Computed values

We ran RPBE-D3//r2SCAN+rVV10 on H2S adsorbed on AlN(10-10), with one OH on each top Al and one H on each top N (coverage 1.08 per nm², intact) (remark: not checked against measurements; the surface is metastable, as it has a lower form) and found that its E_ads (negative for stable adsorption) is -0.36 eV.
When AlEt3 adsorbed on bare TiN(111), ending in Ti (adsorbed without dissociation, 1.08/nm²) is calculated with r2SCAN+rVV10 (remark: this method missed its lab check; the program warned about an electronic state; the slab's magnetism is unchecked; the slab's magnetism is probably much exaggerated; counts from the monomer, though the vapour can be largely dimers; at best metastable, as a reacted form is lower in r2SCAN+rVV10), the E_ads (negative for stable adsorption) is -3.18 eV.